Calculations on Bi<sub>2</sub>CaO<sub>6</sub>Zr [R-3] with DFT (PBEsol) yield a static dielectric constant of 41.
Calculations on BaSr4O5 [C2/m] with DFT (PBEsol) yield a static dielectric constant of 26.
With DFT (PBEsol), we obtain for GeHfO<sub>8</sub>Si<sub>2</sub> [Cmm2] a static dielectric constant of 34.
Calculations on rubidium germyl [P2<sub>1</sub>/m] with N12 yield a static dielectric constant of 7.
With DFT (PBEsol), we obtain for AgBa<sub>2</sub>O<sub>4</sub>Sc [P4/mmm] a static dielectric constant of 21.
Calculations on AuBrS<sub>2</sub> [C222<sub>1</sub>] with r2SCAN+D4 (remark: doubtful) yield a static dielectric constant of 10.
With r2SCAN meta-GGA, we obtain for CO<sub>8</sub>Si<sub>3</sub> [P1] a static dielectric constant of 4.
Calculations on K6F4BrCl [C2/m] with DFT (PBEsol) yield a static dielectric constant of 7.